Simulation summary

We ran r2SCAN on Ba3 Nd8 O20 Pb1 Pd4 in No. 30 and found that its formation energy is -2.8 eV/atom.
We ran rev-vdW-DF2 on I14 Pb6 Si1 in No. 148 and found that its formation energy is -0.5 eV/atom.
When B1 O4 V1 in No. 82 is calculated with r2SCAN+rVV10, the formation energy is -2.5 eV/atom.
We ran r2SCAN on Ga9 Li1 O18 Te1 Zn1 in No. 143 and found that its formation energy is -1.9 eV/atom.
We ran r2SCAN+rVV10 on Chevrel-phase PbMo₆Se₈ and found that its formation energy is -0.6 eV/atom.
When Ca1 Ir3 La2 Sn3 in No. 38 is calculated with PBE, the formation energy is -0.7 eV/atom.
When Au1 Be55 in No. 174 is calculated with r2SCAN, the formation energy is 0.0 eV/atom.
When B2 O6 Pb1 Te1 in No. 148 is calculated with r2SCAN+rVV10, the formation energy is -1.8 eV/atom.
We ran r2SCAN on Er2ZrNi2 in R-3 and found that its formation energy is -0.3 eV/atom.
When PaTe in R-3m is calculated with r2SCAN, the formation energy is -0.8 eV/atom.
We ran r2SCAN on La1 N1 in No. 44 and found that its formation energy is -1.5 eV/atom. In experiments on La1 N1 (Fm-3m), the formation enthalpy is -301.7 kJ/mol (298 K).
When Mo1 O6 Po1 in No. 148 is calculated with r2SCAN+U, the formation energy is -1.2 eV/atom.
We ran r2SCAN on Rh3Ge7 in Im-3m and found that its formation energy is -0.3 eV/atom.
We ran PBE on LaRh in P63/mmc and found that its formation energy is -0.7 eV/atom. Experimentally, LaRh (Cmcm) has a formation enthalpy of -113 kJ/mol, or -0.584 eV/atom (298 K, high temperature calorimetry).
When C1 Gd1 Ge1 Ru2 in No. 63 is calculated with r2SCAN, the formation energy is -0.5 eV/atom.
We ran r2SCAN+rVV10 on LaCoSi in P4/nmm and found that its formation energy is -0.6 eV/atom.